Calculated properties

scalar-relativistic CCSD(T) run on neutral Rb atom interacting with a neutral Sb atom in vacuum, lowest unrestricted SCF solution located (remark: unlike r2SCAN's) finished: net number of unpaired spins (2.4 Å apart) = 0.00
scalar-relativistic r²SCAN run on neutral Ar atom interacting with a neutral Cd atom in vacuum, lowest unrestricted SCF solution located finished: net number of unpaired spins (0.8 Å apart) = 0.00, net number of unpaired spins (0.9 Å apart) = 0.00, net number of unpaired spins (1 Å apart) = 0.00, net number of unpaired spins (1.1 Å apart) = 0.00, net number of unpaired spins (1.2 Å apart) = 0.00, net number of unpaired spins (1.3 Å apart) = 0.00
scalar-relativistic ωB97M-V run on an isolated pair of neutral N and La atoms, lowest electronic state found, spin-unrestricted (remark: unlike r2SCAN's) finished: net number of unpaired spins (0.5 Å apart) = 0.00, net number of unpaired spins (0.8 Å apart) = 0.00
scalar-relativistic LDA run on neutral V atom interacting with a neutral Kr atom in vacuum, lowest unrestricted SCF solution located (remark: unlike r2SCAN's) finished: net number of unpaired spins (1.4 Å apart) = 3, net number of unpaired spins (1.5 Å apart) = 3
scalar-relativistic r²SCAN run on neutral H atom interacting with a neutral B atom in vacuum, lowest unrestricted SCF solution located finished: net number of unpaired spins (0.05 Å apart) = 2, net number of unpaired spins (0.07 Å apart) = 2, net number of unpaired spins (0.1 Å apart) = 2, net number of unpaired spins (0.125 Å apart) = 2, net number of unpaired spins (0.15 Å apart) = 2, net number of unpaired spins (0.2 Å apart) = 2
scalar-relativistic r²SCAN run on neutral Si atom interacting with a neutral Xe atom in vacuum, lowest unrestricted SCF solution located finished: net number of unpaired spins (0.6 Å apart) = 2, net number of unpaired spins (0.7 Å apart) = 2, net number of unpaired spins (0.8 Å apart) = 2, net number of unpaired spins (0.9 Å apart) = 2, net number of unpaired spins (1 Å apart) = 2, net number of unpaired spins (1.1 Å apart) = 2
scalar-relativistic ωB97M-V run on an isolated pair of neutral Ag and Re atoms, lowest electronic state found, spin-unrestricted (remark: unlike r2SCAN's) finished: net number of unpaired spins (0.5 Å apart) = 0.00, net number of unpaired spins (1.4 Å apart) = 2, net number of unpaired spins (1.8 Å apart) = 4, net number of unpaired spins (2.2 Å apart) = 4, net number of unpaired spins (2.4 Å apart) = 4
scalar-relativistic r²SCAN run on neutral Ca atom interacting with a neutral Se atom in vacuum, lowest unrestricted SCF solution located finished: net number of unpaired spins (0.6 Å apart) = 2, net number of unpaired spins (0.7 Å apart) = 2, net number of unpaired spins (0.8 Å apart) = 2, net number of unpaired spins (0.9 Å apart) = 2, net number of unpaired spins (1 Å apart) = 2, net number of unpaired spins (1.1 Å apart) = 2